First-principles data

Y-Ni-Zn compound Y₃Ni₄Zn₂ [Amm2], compare: mixture; DFT (LDA); DFT-LDA atomic volume: 16.01 A^3/atom; E_f (LDA): -0.437 eV atom⁻¹